Simulation summary

formula	space group	case	theory	remark	result
[Cu(C3H4N2)3]⁺(aq)	-	trigonal planar, singlet, ligand bound by 3 ring N, protonated at ring N ×3; ligand, in any protonation state: imidazole	ωB97M-V/SMD//B3LYP-D4 with 12 explicit outer waters	-	net intrinsic atomic orbital charge of the outer-sphere water molecules 0.14 e
HNMe2 adsorbed on fluorinated monoclinic ZrO2(001), with 7.5 bridging F per nm²	-	coverage 0.93 per nm², intact	r2SCAN+rVV10	-	distortion energy of the surface on adsorption 0.27 eV; adsorbate deformation energy 0.04 eV; interaction energy between the distorted adsorbate and distorted surface -2.00 eV; nonlocal dispersion contribution to the adsorption energy -0.32 eV
(111) face of bare gold	-	ordered monolayer of the carboxylic acid C13H23F3O2 (R-COOH → RCOO* + ½ H2, R = 12,12,12-trifluorododecyl), packing density 3.92 molecules/nm², 2 per supercell	r2SCAN+rVV10 on rev-vdW-DF2 geometries	this kind of calculation missed its lab check; such changes were mostly too negative; without the herringbone reconstruction	work function shift relative to the uncoated surface 0.63 eV
cubic boron monoarsenide	F-43m	C(As), charge -1, Td symmetry, local vibrational mode: the highest of 4, 3-fold degenerate	r²SCAN	may lie within the host's longitudinal optical band	proportion of the vibrational mode's kinetic energy localised on the carbon of the defect 0.56; largest single-atom fractional contribution to the mode kinetic energy among the 4 B neighbors 1.73 Å away from the C of the defect 0.09; fraction of the mode's kinetic energy on a B atom 1.73 Å from the defect's C atom (2nd largest fraction among 4 such atoms) 0.09; mode KE fraction on one B at 1.73 Å from defect C (3rd highest of 4 values) 0.09; kinetic energy fraction of the mode localized on the 4th largest contributor of the 4 B neighbors at 1.73 Å from the defect C 0.08
O vacancy near an interface of the HfO2/SiO2/Si(001) stack	-	0.8 Å into amorphous SiO2 from interface 3 (second SiO2/HfO2 interface), site bonded to 2 Hf and 1 Si	HSE	one site in one model; the defect moves or rebonds away from this site	net spin magnetic moment in charge state 0 0.00 μB; shortest Hf-Hf distance across the vacancy in charge state 0 3.36 Å
isolated gold adatom on the (111) surface of nickel subjected to 1.5% tensile biaxial strain	-	-	RPBE	-	shortest distance to an Ni atom at the most stable adsorption site 2.57 Å; vertical distance above the outermost atom of the clean surface, at the minimum-energy site 2.09 Å; net atomic charge from Bader analysis at the most stable site -0.29 e; magnitude of the Hirshfeld atomic spin population N↑ − N↓ of the adatom at the minimum-energy site 0.06 μB; E_hcp − E_fcc 0.030 eV
TiN(111) with a full layer of F in place of the next N layer, with adsorbed MoO2Cl2	-	coverage 1.08 per nm², reacted: split into MoOFCl2 (with F from the surface, unbound) and O (on Ti), 1 Mo-O bond opened	vdW-DF2	not checked against measurements; an idealized termination; other products may be lower	adsorption energy of the reacted state relative to the gas-phase molecule (negative if exothermic) -0.95 eV
otherwise H-covered 3C-SiC(001)-2×1	-	reaction H(g) + CH3* → CH4(g) (abstraction by a radical) at a surface Si atom, a neighbouring Si bears H, 1.52 nm² cell	transition-state theory on r2SCAN+rVV10	this method missed its lab check on barriers; a higher saddle may lie on the way	log10 of the gas-surface reaction rate in s⁻¹ per free site at a reactant gas pressure of 1 Torr and 1100 °C 2.7; log10 of the gas-surface reaction rate in s⁻¹ per free site at a reactant gas pressure of 1 Torr and 1350 °C 3.1; log10 of the gas-surface reaction rate in s⁻¹ per free site at a reactant gas pressure of 1 Torr and 1600 °C 3.5
a-Si3N4 (4.3 F nm⁻², 4.3 NH nm⁻²)	-	etch step (*N)3SiF + CF4(g) → (*N)2SiF2 + *N(CF3) (CF4 breaking the Si-N back bond), attack on the 1.73 Å bond of the Si with pre-reaction bonds to F (1.58 Å) and N (1.73, 1.77, 1.80 Å), in a cell of 1.16 nm²	transition-state theory on RPBE//r2SCAN+rVV10	r2SCAN+rVV10 missed its lab check on barriers; a lower path may exist; a structure isn't fully relaxed; its edge-sharing tetrahedra may be unusually reactive; one patch of a glass that a learned potential made; one site of one small amorphous model; the surface is metastable, as it has a lower form	log₁₀[r(1 Torr, 25 °C)/s⁻¹] for reaction from the gas phase (r per free site) -66.4; log₁₀[r(1 Torr, 250 °C)/s⁻¹] for reaction from the gas phase (r per free site) -36.9; log₁₀[r(1 Torr, 600 °C)/s⁻¹] for reaction from the gas phase (r per free site) -21.0
amorphous In-Ga-Zn-O (In:Ga:Zn = 3:2:1)	-	O atom (bonded to 4 In at 2.14 to 2.33 Å), quenched sample no. 7, free of defects	LAK on r2SCAN geometries	such values missed their lab check; a learned potential made the glass	NQCC C_Q for ¹⁷O 2.12 MHz
carbon	Fd-3m	Sn(C)–B(C) center, q = 0, C3v	HSE06 at r2SCAN's lattice	-	average distance between the defect B atom and 3 neighboring C atoms 1.533 Å
amorphous InGaZnO4 (cooled at 3 K/ps)	-	Zn atom (bonded to 3 O; to 4 O without the defect; 2.19 Å from the defect) at an O vacancy (charge +2; the missing O was bonded to 1 Ga and 2 Zn; nearest metals Zn at 2.2 Å, Ga at 2.7 Å, Zn at 2.8 Å, Zn at 3.0 Å and Ga at 3.5 Å)	r²SCAN	such values missed their lab check; a learned potential made the glass; includes a lasting rearrangement of the glass	QCC C_Q for Zn-67 48.5 MHz; EFG tensor asymmetry 0.44